In2CO (P-4m2, no. 115) | rSCAN | density of states within about 0.2 eV of the Fermi energy 0.078 states/eV per atom